| Crystal | Symmetry | Theory | ⟨dNN⟩ (Sn site, 7-fold coordination) [Å] |
|---|---|---|---|
| Br5 Cl1 Sn2 Sr1 | No. 8 | DFT-r2SCAN | 3.120 |